Simulation summary

LAK on r2SCAN geometries gives an In atom (neighbours O at 2.08, 2.09, 2.18, 2.20 and 2.31 Å; H at 2.02 Å; nearest metal Zn at 3.00 Å; 2.02 Å from the defect) at interstitial H (charge 0; as H on metal; nearest metals Zn at 1.7 Å, In at 2.0 Å, Zn at 2.8 Å, Zn at 2.9 Å and Zn at 3.0 Å) in a-InGaZnO (In:Ga:Zn = 2:1:3) (remark: a learned potential made the glass; the structure isn't a minimum in HSE06; the isotropic part lacks core polarization; this form is never the stable one in HSE06) a ¹¹⁵In hyperfine tensor average (Axx + Ayy + Azz)/3 of -99.0 MHz, a smallest-magnitude principal value of the ¹¹⁵In hyperfine tensor of -59.0 MHz, a principal ¹¹⁵In hyperfine coupling constant of intermediate magnitude of -117 MHz and a largest-magnitude eigenvalue of the In-115 hyperfine matrix of -121 MHz.